First-principles data

wurtzite GaN, Mn substitutional on Ga, charge +2, spin 1, about C3v symmetry, nucleus: N with 1 Mn at 1.81 Å and 3 Ga at 2.04 Å, 1.81 Å from the atom with the most spin, mean of 4 alike by r²SCAN on HSE06 geometries (remark: in a test radical the isotropic part was over 25% off the all-electron value) -> isotropic ¹⁴N hfcc -1.39 MHz, b(¹⁴N) in A∥ = a + 2b -1.64 MHz
amorphous SiOCN network in which 11% of the atoms are hydrogen (simulation cell Si40O40N18C10H14), one Kr atom by transition-state theory on r²SCAN+rVV10 (remark: not checked against measurements; the glass is a bond-switching model; uncertain by an order of magnitude or more; a real film may be far more permeable) -> log10 permeability in mol/(m s Pa) at 200 °C (dilute-gas limit, median of 5 cells) -30.8, log10 permeability in mol/(m s Pa) at 400 °C (dilute-gas limit, median of 5 cells) -25.9
CH3C(CH3)N adsorbed on the Al/Ni-terminated NiAl(110) surface by r²SCAN+rVV10//rev-vdW-DF2 (remark: the same calculation in rev-vdW-DF2 missed its lab check) -> formation energy (gas-phase references: CH4, NH3, H2) 2.29 eV
gas-phase reaction GaMe2(tBu) → GaMe2 + tBu by a collision-limit estimate on ωB97M-V//PBE0-D3(BJ) (remark: not checked against measurements) -> upper bound on log10(k∞/s⁻¹) at 200 °C -10.3, upper bound on log10(k∞/s⁻¹) at 300 °C -5.2, upper bound on log10(k∞/s⁻¹) at 400 °C -1.6
gaseous RhI(CO)2, name: dicarbonyliodorhodium by ωB97X-D3(BJ) -> r(Rh-I) 2.533 Å, distance from the Rh centre to the nearest ligand C atom 1.803 Å, longest Rh(center)–C(ligand) distance 1.890 Å, C–Rh–C angle 91 degrees, smallest C–Rh–I bond angle 94 degrees, widest angle at rhodium between Rh–C and Rh–I bonds 175 degrees
gas-phase dissociative electron attachment e⁻ + ZnCl(dmae) → Zn(dmae)⁻ (rearranged) + Cl, dmae: 2-dimethylaminoethoxo by B2GP-PLYP-D3(BJ)//ωB97X-D3(BJ) (remark: not checked against measurements) -> thermochemical onset at 0 K 3.49 eV
gaseous BBr2, name: boron dibromide by CCSD(T)//ωB97X-D3(BJ) -> adiabatic ionization potential 7.12 eV
La-doped wurtzite Ga0.75Sc0.25N with La on 12.5% of cation sites, zero stress, one Ga30Sc12La6N48 SQS supercell, coherent switching path through the planar layered-hexagonal structure by LDA (remark: not checked against measurements) -> ΔEsw (switching barrier) 210.1 meV per formula unit, relative energy of the reversed state (initial state = 0, dopants not redistributed) 5.8 meV per formula unit, Ps = ΔP/2 along the c axis 109.9 μC cm⁻²
an isolated pair of neutral As and Pd atoms, lowest electronic state found, relative to the separate atoms by scalar-relativistic PBE0 (remark: not checked against measurements) -> interaction potential at an internuclear distance of 2.2 Å -1.866 eV
bare Mo(110) surface, reaction MoO2Cl2 → MoO2Cl* + Cl* at a full inhibitor layer of butanoic acid (bound by nPrCOOH → C4H7O* + O* + ½ H2; 3.9 per nm²), surface cell area 1.54 nm² by rev-vdW-DF2//r²SCAN+rVV10 (remark: not checked against measurements; a lower path may exist; the inhibitors move aside, over an unknown barrier; the top may be a constrained point on the way into the layer) -> energy of the transition state with respect to the separated reactants -0.27 eV
Al adatom on a freestanding 1T-phase SnSe2 monolayer by rev-vdW-DF2 (remark: depends on the cell's size; not checked against measurements) -> defect formation energy in the neutral charge state, with the Al chemical potential set by fcc Al -0.96 eV
dissociation of adsorbed AlHI2 into adsorbed AlHI and I on the Al/Co-terminated CoAl(110) surface by harmonic transition-state theory on rev-vdW-DF2 (remark: this method missed its lab check on barriers; an adsorbate has partly split; the barrier may be too low, as DFT didn't follow the whole path) -> log10(kf/s⁻¹) at 200 °C 10.3, log10(kf/s⁻¹) at 300 °C 10.7, log10(kf/s⁻¹) at 400 °C 10.9
transition state in the aqueous cleavage of the Sc-O bond of Sc(OH)F(H2O)-OSc(OH)2(H2O) (a cluster model of Sc2O3) by OH⁻, 3 further explicit waters, etchant at 1 mol/L, hydrolysis; at this point: Sc-O breaks by ωB97M-V/SMD//B3LYP-D4 -> Wiberg index of the scissile Sc–O bond to the leaving group 0.06, q_IAO(central Sc) 1.41 e, leaving-oxygen IAO charge -0.89 e
a-HfO2/a-InGaZnO4 interface with a nearby oxygen vacancy, 1.9 Å into the amorphous HfO2 from interface 1, total charge +2, reaction: H in the O vacancy + H on a nearby anion → the vacancy + H2 by HSE06 (remark: one path at one site in one model; the reactants have a lower arrangement; not checked against measurements) -> forward activation energy 0.55 eV, reaction energy 0.11 eV
ZrC (Fm-3m), interstitial Ru by r2SCAN (remark: not checked against measurements) -> dissolution energy of Ru, referenced to bulk Ru 7.47 eV
tBuCOOH adsorbed on amorphous SiO2 with 4.1 F per nm², adsorbed without dissociation, 0.69/nm² by RPBE-D3//r²SCAN+rVV10 (remark: not checked against measurements; one small patch, and a learned potential made the glass; the surface is metastable, as it has a lower form) -> adsorption energy (negative if bound) -0.51 eV
pristine (010) facet of Pnma NiSi (smallest lattice constant b), surface Ni atom (bonded to 4 Si, and to Cl of the adsorbate; 0.2 Å above the adsorbate-free surface's top heavy atom) beside intact adsorbed TaCl5, surface coverage 0.89 nm⁻² by r²SCAN+rVV10 (remark: the thin slab distorts; the surface is metastable, as it has a lower form; at best metastable, as a reacted form is lower) -> length of the shortest nickel–silicon bond 2.26 Å, largest bond length d(Ni–Si) 2.35 Å, surface–adsorbate Ni–Cl bond length 2.31 Å
heavily doped InP (F-43m) with 3.12% substitution of P by Si ([Si] = 6.1×10²⁰ cm⁻³), without spin-orbit coupling, r2SCAN+rVV10 cell size and shape kept as before doping, periodically spaced neutral dopants by TASK on r²SCAN geometries (remark: the same calculation in HSE06 missed its lab check) -> computed doping-induced band gap change between the host-like band edges -0.074 eV
amorphous Si3N4 with F and NH surface densities of 4.3 and 4.3 nm⁻², respectively, etch step (*N)SiF3 + HF(g) → *NH + SiF4(g) (HF breaking the last Si-N back bond; once the site has reacted with 2 HF), reaction site: Si, initial bonds to F: 1.57, 1.58 and 1.58 Å, to N: 1.67 Å, bond broken: 1.67 Å, cell area: 1.16 nm² by r²SCAN+rVV10 (remark: one patch of a glass that a learned potential made; one site of one small amorphous model; the surface is metastable, as it has a lower form) -> vacuum-aligned HOMO level of the starting slab -6.19 eV, slab LUMO energy vs. vacuum before the reaction step -1.97 eV
dissociation of adsorbed CH3CCH2 into adsorbed CH2CCH2 and H on the Al/Ir-terminated IrAl(110) surface by RPBE//rev-vdW-DF2 -> Ea from the adsorbed reactant 0.89 eV
α-AlF3 (11-20), reaction AlH* + F* + H2(g) → AlH2* + HF(g) at a top Al atom (originally bonded to 5 F), 1.39 nm² supercell by r²SCAN+rVV10 (remark: not checked against measurements) -> energy change on ligand uptake 2.38 eV
anatase TiO2 (I41/amd), interstitial Ru, in the growth that favours it most, with chemical potentials relative to the elements of 0 eV for Ru by r²SCAN with HSE06 band edges (remark: a lower state may be missing; an unsure finite-size correction; the guest may have taken a host atom's site; not checked against measurements) -> formation energy (charge +5, Fermi level at VBM) -9.75 eV, formation energy (charge +4, Fermi level at VBM) -8.07 eV, formation energy for EF in the middle of the band gap -0.81 eV
clean W(110) vs. amorphous SiO2 with 4.1 OH/nm², initial uptake of (benzene)(1,3-cyclohexadiene)ruthenium with no inhibitor, precursor partial pressure 10 Pa by transition-state theory on rev-vdW-DF2//r²SCAN+rVV10 (no better than guessing on published processes) (remark: this method missed its lab check on sticking probabilities; first steps on ideal surfaces, not a film's selectivity; one patch of a glass that a learned potential made; the limits are for a further step that takes 1 s or no time; the slab has a lower form; this approach missed its lab check on selectivity; uptake on SiO2 may be too low; uptake on W(110) may be too high) -> lower limit of the common logarithm of the W(110)-to-SiO2 uptake-rate ratio at 150 °C 2.7, lower limit of the common logarithm of the W(110)-to-SiO2 uptake-rate ratio at 250 °C 3.2, lower limit of the common logarithm of the W(110)-to-SiO2 uptake-rate ratio at 350 °C 3.6, log10(uptake rate on W(110) / uptake rate on SiO2) at 150 °C, upper limit 6.0, log10(uptake rate on W(110) / uptake rate on SiO2) at 250 °C, upper limit 8.6, log10(uptake rate on W(110) / uptake rate on SiO2) at 350 °C, upper limit 10.3
InGaZnO4 (P2/m), F interstitial defect next to a H interstitial defect, cation-ordered structure, total magnetic moment 1 μB for q = +1 and 0 μB for q = 0 by HISS (remark: the same atoms are lower as another defect; such values missed their lab check) -> PL FWHM (0 K, electron capture, initial charge +1) 0.57 eV